{"compound": "Ti2AuN", "space_group": "P63/mmc", "system": "no spin", "method": "DFT-r2SCAN", "formation enthalpy [eV/atom]": -1.2}
{"compound": "Zr4O", "space_group": "R-3", "method": "DFT-r2SCAN", "formation enthalpy [eV/atom]": -1.2}
{"compound": "Th3Co3Sb4", "space_group": "I-43d", "method": "r²SCAN+rVV10", "formation enthalpy [eV/atom]": -0.7}
{"compound": "BaB4O7", "space_group": "Pnma", "method": "DFT-r2SCAN", "formation enthalpy [eV/atom]": -2.8}
{"compound": "Sc2Os3Al intermetallic", "space_group": "P63/mmc, no. 194", "method": "DFT-r2SCAN", "formation enthalpy [eV/atom]": -0.5}
{"compound": "K2MoO3S", "space_group": "C2/m, no. 12", "method": "DFT-r2SCAN", "formation enthalpy [eV/atom]": -2.0}
{"compound": "ScV2O4 (scandium vanadium oxide)", "space_group": "Fd-3m, no. 227", "method": "DFT-r2SCAN", "formation enthalpy [eV/atom]": -2.9}
{"compound": "Ba2N (barium nitride)", "space_group": "R3m, no. 160", "method": "r²SCAN+rVV10", "formation enthalpy [eV/atom]": -0.5}
{"compound": "ZnNi4O8 (zinc nickel oxide)", "space_group": "R-3m, no. 166", "method": "DFT-HSE06", "formation enthalpy [eV/atom]": -1.0}
{"compound": "RuIr2B2 (ruthenium iridium boride)", "space_group": "P63/mmc, no. 194", "method": "DFT-r2SCAN", "formation enthalpy [eV/atom]": -0.2}
{"compound": "Cu3Ta7O19", "space_group": "P63/m", "method": "r²SCAN+U", "formation enthalpy [eV/atom]": -2.8}
{"compound": "AgMg26Se26I", "space_group": "F-43m, no. 216", "method": "HSEsol", "formation enthalpy [eV/atom]": -1.3}